Calculated properties

| crystal | space group | case | theory | computed band gap [eV] |
|---|---|---|---|---|
| yttrium indium nitride (YInN$_2$) | P4/mmm | -2% biaxial strain in the (001) plane | GGA-PBE | 0.00 |
| As4 Ga3 P2 Sb3 | Cm | - | GGA-PBEsol | 0.00 |